orthorhombic niobium titanium molybdenum carbide (NbTi2MoC4) (space group Cmm2) / DFT (PBE) / ΔEf: -0.15 eV per atom
monoclinic SnPb3Se2Te2 (space group Pm) / revPBE (remark: doubtful: it includes the strain energy of another functional's geometry) / ΔEf: -0.42 eV per atom